{"compound": "Co11Pb4Si", "space_group": "#221", "method": "DFT-LDA", "remark": "doubtful: the cell and its end members may not have kept one structure", "excess enthalpy over a mechanical mixture of Pm-3m Co11Si5 and Pm-3m Co11Pb5 [meV per atom]": 45.00}